First-principles data

| crystal | space group | theory | density [g/cm³] | energy above competing phases [meV/atom] |
|---|---|---|---|---|
| TlRb₃F₄ | Pm3̄m | r²SCAN | 5.00 | 11 |